Computed values

* BaCeN2 (space group Cm): r²SCAN calculated density 6.77 g cm⁻³, E_coh 5.14 eV atom⁻¹
* tetragonal Tb₂InGe₂ (space group P4/mbm): r²SCAN calculated density 8.43 g cm⁻³, energy relative to competing phases -6 meV per atom, total density of states (TDOS) at EF 0.44 per eV per atom
* monoclinic Mn₂TiO₆ (space group C2/m): r2SCAN+U calculated density 4.58 g cm⁻³, energy relative to competing phases 14 meV per atom
* orthorhombic NiBeSi (space group Pnma): r²SCAN calculated density 5.24 g cm⁻³, energy relative to competing phases 114 meV per atom, E_coh 4.66 eV atom⁻¹, total density of states (TDOS) at EF 0.24 per eV per atom
* monoclinic Sn₄O₇ (space group P2₁/c): r²SCAN calculated density 6.64 g cm⁻³, energy relative to competing phases 20 meV per atom, E_coh 4.76 eV atom⁻¹
* orthorhombic SiO(SeO₃) (space group Pna2₁): r2SCAN+rVV10 calculated density 3.28 g cm⁻³, energy relative to competing phases 91 meV per atom, E_coh 4.94 eV atom⁻¹
* tetragonal Sc₂ON (space group P4/nmm): r²SCAN calculated density 4.45 g cm⁻³, energy relative to competing phases 40 meV per atom, E_coh 6.65 eV atom⁻¹, total density of states (TDOS) at EF 0.26 per eV per atom
* monoclinic Cu₃GeTaNb₂O₁₁ (space group C2/c): r²SCAN calculated density 6.67 g cm⁻³, energy relative to competing phases 39 meV per atom, E_coh 5.87 eV atom⁻¹
* Ir4ZnAl3 (space group Im-3m): r²SCAN calculated density 14.16 g cm⁻³, E_coh 5.97 eV atom⁻¹, total density of states (TDOS) at EF 0.139 per eV per atom
* hexagonal Pd₂Be₃Si (space group P6₃/mmc): r²SCAN calculated density 6.88 g cm⁻³, energy relative to competing phases 56 meV per atom, E_coh 4.42 eV atom⁻¹, total density of states (TDOS) at EF 0.17 per eV per atom
* tetragonal ScFeRh₂ (space group P4/mmm): r²SCAN calculated density 8.61 g cm⁻³, energy relative to competing phases 35 meV per atom, E_coh 5.51 eV atom⁻¹, total density of states (TDOS) at EF 0.39 per eV per atom
* K6MgCl8 (space group Cmce): r²SCAN calculated density 2.02 g cm⁻³, energy relative to competing phases 23 meV per atom, E_coh 3.35 eV atom⁻¹
* tetragonal Mg₅SiSb (space group P4/mmm): r²SCAN calculated density 2.88 g cm⁻³, energy relative to competing phases 199 meV per atom, E_coh 2.33 eV atom⁻¹, total density of states (TDOS) at EF 0.32 per eV per atom
* orthorhombic Sr₃LaTi₄N₈ (space group Pmm2): r²SCAN calculated density 5.11 g cm⁻³, energy relative to competing phases 18 meV per atom, E_coh 5.77 eV atom⁻¹, total density of states (TDOS) at EF 0.20 per eV per atom
* tetragonal V₄N₃ (space group I4/mmm): r²SCAN calculated density 6.16 g cm⁻³, energy relative to competing phases 93 meV per atom, E_coh 5.87 eV atom⁻¹, total density of states (TDOS) at EF 0.54 per eV per atom
* orthorhombic TiTaB₂ (space group Pmmm): r²SCAN calculated density 9.48 g cm⁻³, energy relative to competing phases 64 meV per atom, E_coh 7.11 eV atom⁻¹, total density of states (TDOS) at EF 0.28 per eV per atom
* monoclinic TlGeTaO₅ (space group C2/c): r²SCAN calculated density 7.83 g cm⁻³, energy relative to competing phases 77 meV per atom, E_coh 5.68 eV atom⁻¹
* tetragonal CuAu₂TaTe₄ (space group P4̄2m): r²SCAN calculated density 8.12 g cm⁻³, energy relative to competing phases -4 meV per atom, E_coh 3.76 eV atom⁻¹
* orthorhombic Hf₆Ti₃Ta₃WAl₈ (space group Cmm2): GGA-PBEsol calculated density 9.82 g cm⁻³, energy relative to competing phases 42 meV per atom, total density of states (TDOS) at EF 0.67 per eV per atom
* rhombohedral Sb₂As₂Te₅S (space group R3m): rev-vdW-DF2 calculated density 6.07 g cm⁻³, energy relative to competing phases 19 meV per atom
* cubic Ta₂CrCo₂₀B₆ (space group Fm3̄m): r²SCAN calculated density 9.64 g cm⁻³, energy relative to competing phases 24 meV per atom, E_coh 5.41 eV atom⁻¹, total density of states (TDOS) at EF 0.79 per eV per atom
* orthorhombic ScAlO₃ (space group Pna2₁): r²SCAN calculated density 3.72 g cm⁻³, energy relative to competing phases 45 meV per atom, E_coh 6.77 eV atom⁻¹ [measured: ScAlO3 (perovskite, Pnma): density 4.28 g/cm³]
* Tb5YN4 (space group P-3m1): r²SCAN calculated density 8.37 g cm⁻³, total density of states (TDOS) at EF 0.242 per eV per atom
* rhombohedral Ra₃(PO₄)₂ (space group R3̄m): r²SCAN calculated density 6.99 g cm⁻³, energy relative to competing phases -153 meV per atom, E_coh 5.66 eV atom⁻¹
* cubic Rb₄Au₃Cl (space group Im3̄m): r²SCAN calculated density 5.90 g cm⁻³, energy relative to competing phases 42 meV per atom
* monoclinic YC (space group C2/m): r2SCAN+rVV10 calculated density 4.68 g cm⁻³, energy relative to competing phases 107 meV per atom, E_coh 6.40 eV atom⁻¹, total density of states (TDOS) at EF 0.48 per eV per atom
* monoclinic K₃NaGa₄O₈ (space group P2₁/c): r²SCAN calculated density 3.95 g cm⁻³, energy relative to competing phases 0 meV per atom, E_coh 4.38 eV atom⁻¹
* rhombohedral Cr₂ZrVO₆ (space group R3): r²SCAN calculated density 5.34 g cm⁻³, E_coh 6.19 eV atom⁻¹
* hexagonal Fe₆Si₂B (space group P6̄2m): r²SCAN calculated density 6.94 g cm⁻³, energy relative to competing phases -21 meV per atom, E_coh 5.10 eV atom⁻¹, total density of states (TDOS) at EF 0.36 per eV per atom
* tetragonal BaLa₂Au₂ZnSb₄ (space group I4̄2d): r2SCAN+rVV10 calculated density 8.37 g cm⁻³, energy relative to competing phases 75 meV per atom, E_coh 4.06 eV atom⁻¹
* rhombohedral Mg₅Sn₃(CN₂)₂N₆ (space group R3̄m): r²SCAN calculated density 4.86 g cm⁻³, energy relative to competing phases 44 meV per atom, E_coh 4.63 eV atom⁻¹
* monoclinic NaCaTi₂W₂Co₄GeAs₅ (space group Pm): r²SCAN calculated density 7.28 g cm⁻³, energy relative to competing phases 21 meV per atom, E_coh 4.67 eV atom⁻¹